Computed values

LuInBr6 (space group C2) by r²SCAN+rVV10 shifted to the HSE06 gap => energy at which direct absorption first reaches 1 per micrometre 3.91 eV, calculated absorption onset relative to the band gap 0.13 eV, energy at which direct absorption first reaches 10 per micrometre 4.12 eV, absorption coefficient at 589 nm from direct transitions 0.00 per μm, ideal solar cell efficiency η (thickness L = 0.5 μm, direct absorption) 0.1 %
Na3CaMg3AlF14 (space group R-3m) by r²SCAN shifted to the HSE06 gap => energy at which direct absorption first reaches 1 per micrometre 9.40 eV, calculated absorption onset relative to the band gap 0.06 eV, energy at which direct absorption first reaches 10 per micrometre 10.12 eV, absorption coefficient at 589 nm from direct transitions 0.00 per μm, ideal solar cell efficiency η (thickness L = 0.5 μm, direct absorption) 0.0 %
NdBN2 (space group R-3c) by r²SCAN shifted to the HSE06 gap (remark: 4f levels left out) => energy at which direct absorption first reaches 1 per micrometre 3.41 eV, calculated absorption onset relative to the band gap 0.21 eV, energy at which direct absorption first reaches 10 per micrometre 4.20 eV, absorption coefficient at 589 nm from direct transitions 0.00 per μm, ideal solar cell efficiency η (thickness L = 0.5 μm, direct absorption) 1.7 %
C5H8ClN5O6 (space group P-1) by r²SCAN+rVV10 shifted to the HSE06 gap => energy at which direct absorption first reaches 1 per micrometre 3.66 eV, calculated absorption onset relative to the band gap 0.00 eV, energy at which direct absorption first reaches 10 per micrometre 3.69 eV, absorption coefficient at 589 nm from direct transitions 0.00 per μm, ideal solar cell efficiency η (thickness L = 0.5 μm, direct absorption) 0.7 %
C8H8CuN10O4 (space group P21/c) by r²SCAN+rVV10 shifted to the HSE06 gap => energy at which direct absorption first reaches 1 per micrometre 4.53 eV, calculated absorption onset relative to the band gap 1.03 eV, energy at which direct absorption first reaches 10 per micrometre 4.60 eV, absorption coefficient at 589 nm from direct transitions 0.00 per μm, ideal solar cell efficiency η (thickness L = 0.5 μm, direct absorption) 0.2 %
V2O5 (space group P21/c) by r²SCAN+rVV10 shifted to the HSE06 gap => energy at which direct absorption first reaches 1 per micrometre 3.24 eV, calculated absorption onset relative to the band gap 0.12 eV, energy at which direct absorption first reaches 10 per micrometre 3.46 eV, absorption coefficient at 589 nm from direct transitions 0.00 per μm, ideal solar cell efficiency η (thickness L = 0.5 μm, direct absorption) 2.5 %
Bi2GeO5 (space group Pnma) by r²SCAN shifted to the HSE06 gap + SOC => energy at which direct absorption first reaches 1 per micrometre 3.93 eV, calculated absorption onset relative to the band gap 0.68 eV, energy at which direct absorption first reaches 10 per micrometre 4.16 eV, absorption coefficient at 589 nm from direct transitions 0.00 per μm, ideal solar cell efficiency η (thickness L = 0.5 μm, direct absorption) 0.1 %
Cs2SiTeSeS (space group C2/m) by r²SCAN+rVV10 shifted to the HSE06 gap => energy at which direct absorption first reaches 1 per micrometre 3.32 eV, calculated absorption onset relative to the band gap 0.31 eV, energy at which direct absorption first reaches 10 per micrometre 3.91 eV, absorption coefficient at 589 nm from direct transitions 0.00 per μm, ideal solar cell efficiency η (thickness L = 0.5 μm, direct absorption) 2.1 %